Calculated properties

Compound	Case	Functional	Remark	Stable charge state q for any EF in the a-InGaZnO4 gap [e]
an O vacancy with added F near the interface of amorphous SiO2 on amorphous InGaZnO4 (model 2)	3.4 Å into the amorphous InGaZnO4 from interface 2	HISS	one site in one model; shallow levels aren't counted	1
interstitial H near the interface of amorphous HfO2 on amorphous InGaZnO4	1.0 Å into the amorphous InGaZnO4 from interface 1, bonded to 1 O at charge +1, bonded to 1 In + 1 Zn at charge -1	HISS	one site in one model; shallow levels aren't counted	1
missing O atom with 2 F atoms added, near the boundary of amorphous Al2O3 on amorphous InGaZnO4	z = 1.6 Å into amorphous InGaZnO4, with z = 0 at interface 2	HSE06 hybrid DFT	one site in one model; shallow levels aren't counted	0.00